According to r2SCAN meta-GGA, Ge1 Pt1 Te1 [P2$_1$3] has an elastic shear modulus of 74.2 GPa and a Young's modulus of elasticity of 185 GPa.
According to r2SCAN meta-GGA, Ac2 Li1 Nb1 O6 [P2$_1$/c] has an elastic shear modulus of 58 GPa and a Young's modulus of elasticity of 143 GPa.
At the r2SCAN+U level, Ba3 Co1 O5 [I4/mcm] shows an elastic shear modulus of 38 GPa and a Young's modulus of elasticity of 99 GPa.
At the r2SCAN+U level, FeAuO3 [Pnma] shows an elastic shear modulus of 74 GPa and a Young's modulus of elasticity of 192 GPa.
According to r2SCAN meta-GGA, sodium metavanadate [Pbcn] has an elastic shear modulus of 21 GPa and a Young's modulus of elasticity of 53 GPa.
At the r2SCAN+rVV10 level, Sb1 Te6 Y3 [C2/m] shows an elastic shear modulus of 23 GPa and a Young's modulus of elasticity of 56 GPa.
According to r2SCAN meta-GGA, Ba2 Pt1 [Pnma] has an elastic shear modulus of 9 GPa and a Young's modulus of elasticity of 24 GPa.
At the r2SCAN+U level, Mo1 O9 W2 [P-1] shows an elastic shear modulus of 47 GPa and a Young's modulus of elasticity of 118 GPa.
According to r2SCAN+rVV10, Mg4TeSe3 [Pm-3m] has an elastic shear modulus of 43 GPa and a Young's modulus of elasticity of 106 GPa.
At the r2SCAN meta-GGA level, La2 N4 Sc1 Zr1 [Pmma] shows an elastic shear modulus of 106 GPa and a Young's modulus of elasticity of 264 GPa.
At the r2SCAN+U level, As7 Ba8 Cu4 O32 P1 [Pm] shows an elastic shear modulus of 22 GPa and a Young's modulus of elasticity of 60 GPa.
According to r2SCAN meta-GGA, Ba1 Co8 Mn3 Sb2 Sn3 [P4/mmm] has an elastic shear modulus of 57 GPa and a Young's modulus of elasticity of 142 GPa.
At the r2SCAN meta-GGA level, Au7 Ir1 Sn8 Zn8 [P-42m] shows an elastic shear modulus of 20 GPa and a Young's modulus of elasticity of 57 GPa.
At the r2SCAN meta-GGA level, In1 Pd5 Ti3 [P4/mmm] shows an elastic shear modulus of 29 GPa and a Young's modulus of elasticity of 83 GPa.
According to r2SCAN meta-GGA, Ag1 S8 Ta4 [P6$_3$/mmc] has an elastic shear modulus of 31 GPa and a Young's modulus of elasticity of 79 GPa.
At the r2SCAN meta-GGA level, Ba2 Ir1 O4 [C2/c] shows an elastic shear modulus of 31 GPa and a Young's modulus of elasticity of 83 GPa.